sigma-5 (210)[001] symmetric tilt grain boundary in fcc Cu with B impurity, most stable interstitial site, one solute atom per 0.86 nm² by r2SCAN (remark: this method missed its lab check) -> segregation energy from an interstitial site in bulk Cu (negative if bound) -1.61 eV
B dopant at the coincident-lattice interphase boundary between Cu(111) and body-centred cubic Ta(110), most stable interstitial site, one solute atom per 0.78 nm², matched at 14:10 surface cells, rotated by 10.2°, Ta strained by 3.1% and -2.7% by r2SCAN (remark: not checked against measurements; an idealized interface, with no sites tried inside the Ta) -> segregation energy from an interstitial site in bulk Cu (negative if bound) -1.88 eV
Cu(111)/Si-terminated 3C-SiC(111) coincidence interface containing C, substituting for Cu 0.8 Å from the interface plane, one solute atom per 0.72 nm², matched at 13:9 surface cells, rotated by 13.9°, SiC strained by -1.4% and -1.4% by r2SCAN (remark: not checked against measurements; an idealized interface, with no sites tried inside the SiC; the solute relaxes over 1 Å off that site) -> segregation energy from an interstitial site in bulk Cu (negative if bound) -0.11 eV
C impurity at the coincidence interface of (111)-oriented Cu and (0001)-oriented Ru, substituting for Cu on the interface plane, one solute atom per 0.72 nm², matched at 13:12 surface cells, rotated by 16.1°, Ru strained by -2.7% and -2.7% by r2SCAN (remark: not checked against measurements; an idealized interface, with no sites tried inside the Ru; the solute relaxes over 1 Å off that site) -> segregation energy from an interstitial site in bulk Cu (negative if bound) -1.22 eV